Computed values

Li₆Eu₂P₅ (space group I4/mmm) was studied in r2SCAN meta-GGA, where its theoretical bandgap equals 0.00 eV.
PdCu₆Au₅ (space group Immm) was studied in r2SCAN meta-GGA, where its theoretical bandgap equals 0.00 eV.
Within r2SCAN+rVV10, La₄PNSe₂ (space group P2/m) is found to have a theoretical bandgap of 0.00 eV.
Tl₂CdNiF₆ (space group Fm3̄m) was studied in HSE06 hybrid DFT, where its theoretical bandgap equals 4.67 eV.